First-principles data

Cd3S2Se (space group P-4m2, No. 115) | Stillinger-Weber (force field) | volume 25.8 Å^3/atom